DFT results

| Compound | Case | Theory | Remark | Stacking energy relative to AbBcBbA BaAcAaB [meV per unit cell] | Spacing of the atomic planes bounding the van der Waals gap [Å] | ΔV (top vacuum − bottom vacuum) [mV] |
|---|---|---|---|---|---|---|
| bilayer of WSiGeN4 (N-Ge-N-W-N-Si-N from the bottom) on WSi2N4 with its upper layer shifted 5/6 of the cell's long diagonal from AbBcBbA AcCbCcA stacking | sites lettered from the bottom, anions in capitals, strained to a common lattice, AbBcBbA BaAcAaB is at 1/3 | r2SCAN+rVV10 | not checked against measurements | 63.47 | 3.214 | 541.7 |
| bilayer of MoSiGeN4 (N-Si-N-Mo-N-Ge-N from the bottom) with its upper layer shifted 1/6 of the cell's long diagonal from AbBcBbA AcCbCcA stacking | sites lettered from the bottom, anions in capitals, AbBcBbA BaAcAaB is at 1/3 | r2SCAN+rVV10 | not checked against measurements | 59.17 | 3.151 | -1059.6 |